Computed values

According to r2SCAN, the neutral Sb self-interstitial (Sb(i)) in half-Heusler ScNiSb (24-atom supercell) has a maximum change in position of a host atom of 0.216 angstrom.